Computed values

Crystal & Symmetry & Case & Functional & Remark & Result \\
\hline
GaAs & F-43m & interstitial Ni at the As core of the Frank partial of vacancy type, Burgers vector 1/3⟨111⟩, line along ⟨110⟩, fault plane (111), lowest core structure found, one defect per 16.0 Å of line & r2SCAN meta-GGA & this method missed its lab check in Si; the clean core has a lower form, which was corrected for & dislocation binding energy of the defect with charge 0, positive if attractive 1.11 eV \\
a free-standing (001) film of 6 cation layers cut from monoclinic (P21/c) Hf0.5Zr0.5O2 & - & Hf and Zr in alternate planes, 2×1 cell, bare, doped with 2 Nd for Hf and 1 O vacancy per 53 Å² cell, dopants in the outermost cation layer at the face with the lower vacuum level before doping & r²SCAN+rVV10 & not checked against measurements; includes a lasting rearrangement of the host & mean doping-induced bond-vector change in cation layer 1 from the face with the higher pre-doping vacuum level 0.01 Å; mean doping-induced bond-vector change in cation layer 2 from the face with the higher pre-doping vacuum level 0.02 Å; mean doping-induced bond-vector change in cation layer 3 from the face with the higher pre-doping vacuum level 0.04 Å; mean doping-induced bond-vector change in cation layer 4 from the face with the higher pre-doping vacuum level 0.09 Å; mean doping-induced bond-vector change in cation layer 5 from the face with the higher pre-doping vacuum level 0.21 Å; mean doping-induced bond-vector change in cation layer 6 from the face with the higher pre-doping vacuum level 0.84 Å \\
rutile tin dioxide & #136 & defect pair of gallium substituting for tin and fluorine substituting for oxygen, lowest-energy structure taken separately for each charge & HSE06 hybrid DFT & not checked against measurements & ΔE^f (q = 0, hydrostatic, ΔV/V0 = -1.5%) -76 meV; ΔE^f (q = 0, hydrostatic, ΔV/V0 = +1.5%) 67 meV; ΔE_form (-2% biaxial strain, (001) plane, q = 0) -122 meV; ΔE_form (+2% biaxial strain, (001) plane, q = 0) 58 meV; formation energy change ΔE_form of the defect in charge state 0 (uniaxial stress ∥ [100], -1% strain) -10 meV; formation energy change ΔE_form of the defect in charge state 0 (uniaxial stress ∥ [100], +1% strain) 9 meV \\
reaction Al(CH3)3* → Al(CH3)2* + CH3* on Al/Sc-terminated Al3Sc(111) precovered with 7.7 Br per nm² & - & lateral cell area: 1.16 nm² & harmonic transition-state theory on RPBE//rev-vdW-DF2 & may be too fast, as any rise to the separated fragments isn't counted & log10 of the reactive sticking coefficient at 300 °C, neglecting site blocking by the layer -33.9 \\
amorphous phase of In-Ga-Zn-O with 2:1:3 cation stoichiometry & - & O atom (bonded to 1 Ga and 3 Zn; 3.39 Å from the defect) at an O vacancy (charge +2; the missing O was bonded to 2 In and 1 Zn; nearest metals In at 2.3 Å, In at 2.5 Å, Zn at 2.8 Å, Ga at 2.9 Å and Ga at 3.0 Å) & LAK on r²SCAN geometries & such values missed their lab check; a learned potential made the glass & ¹⁷O quadrupolar coupling constant C_Q -2.96 MHz \\
Al on Zr's site near the interface of amorphous ZrO2 on amorphous Al2O3 & - & 0.7 Å into the amorphous ZrO2 from interface 1, at a site bonded to 7 O & HISS & one site in one model; shallow levels aren't counted; includes a wider rearrangement of the stack & lowest-formation-energy charge state with the Fermi level at the valence band edge of amorphous ZrO2 1 e; stable charge q with the Fermi energy at the amorphous ZrO2 conduction-band edge -1 e \\
α-cristobalite SiO2(101) with single silanols (one OH per surface Si) at 4.9 per nm² & - & reaction O-SbCl2* + H2O → O-SbCl(OH)* + HCl (co-reactant's ligand exchange; following O-H* + SbCl3 → O-SbCl2* + HCl; the grafted Sb is bonded to one O of the surface), lateral cell area of 1.63 nm² & ωB97M-V//r²SCAN+rVV10 with a CCSD(T) cluster correction & not checked against measurements & E_ads before reaction (negative = bound) -0.70 eV; ΔE_rxn from the separated reactants to the separated products 0.43 eV; reaction energy excluding product desorption (separated reactants to adsorbed products) 0.13 eV; product desorption energy 0.30 eV \\
gas-phase NH3 activation by Mo(CH2CHCHCH2)2 through oxidative addition to yield MoH(CH2CHCHCH2)2(NH2) & - & - & PBE0-D3(BJ)//ωB97X-D3(BJ) & the same calculation in ωB97M-V missed its lab check on transition metals' reaction enthalpies & heat of reaction ΔH at 298 K -88.3 kJ mol⁻¹ \\